Calculated properties

r²SCAN predicts that MnFe₅Co₆ (space group Immm, #71) has a net moment of 2.39 μB/atom. r²SCAN gives Ba₃Sm₂WO₉ (space group Immm, #71) (remark: 4f moments left out) a net moment of 0.00 μB/atom. r²SCAN predicts that TiVI6 (space group R3) has a net moment of 0.38 μB/atom. r²SCAN+rVV10 gives Gd₃Pt₅ (space group P6̄2m, #189) (remark: the magnetic order is undecided) a net moment of 0.00 μB/atom.